Computed values

GGA-PBEsol run on bare hexagonal La2O3(0001), band of the rock of CH3 bonded to N (the 2nd highest in wavenumber of 4 such; 2 modes per cell) at the reacting site after the step SiMe3(NMe2) → SiMe3* + NMe2*, supercell cross-section 1.2 nm² (remark: not checked against measurements; the product may have lower forms) finished: IR band intensity per simulation cell (electric field along the surface normal) = 3.2 km/mol
ωB97M-V/SMD//B3LYP-D4 run on the aqueous cleavage of the Si-N bond of Si(NH2)2(OH)-NHSiH3 (a cluster model of silicon nitride) by water, 2 further explicit waters, in pure water, associative path (remark: this method missed its lab check) finished: ΔGRC relative to isolated reactants (T = 25 °C) = 14.9 kJ mol⁻¹, G(TS1) − ΣG(isolated reactants) at 25 °C (Si–O bond formation and 2 H transfers) = 64.6 kJ mol⁻¹, free energy of intermediate 1 (adduct) at 25 °C with respect to the separated reactants = -3.6 kJ mol⁻¹, G_rel of the 2nd TS (H transfer, 25 °C, reference: reactants at infinite separation) = 37.5 kJ mol⁻¹, Gibbs free energy of the second intermediate (adduct) relative to the separated reactants at 25 °C = 36.8 kJ mol⁻¹, G_rel of the 3rd intermediate (adduct, T = 25 °C, zero at isolated reactants) = 18.8 kJ mol⁻¹
r2SCAN on HSE06 geometries run on 4H-SiC, complex of F incorporated on the C sublattice and B incorporated on the Si sublattice (F_C–B_Si), 4H polytype, charge +1, spin 1/2, on the hexagonal site of Si and the quasi-cubic site of C, about C1 symmetry, nucleus: Si with 4 C at 1.88 to 1.89 Å, 2.89 Å from the atom with the most spin (remark: this charge is never the stable one) finished: Voronoi atomic spin population ρ = 0.022 electrons
r²SCAN run on TaN (space group P-62m), cleavage on the (11-20) plane, ε-phase structure, cut between atomic planes 1.58 Å apart, with N outermost on one side and Ta on the other (remark: not checked against measurements; may depend on the slab's thickness; r2SCAN probably overstates the clean faces' magnetism; the clean faces are a reconstruction, which may need heat to form) finished: relaxed work of separation W_sep in the 1×1 surface cell (both surfaces combined) = 4.95 J m⁻²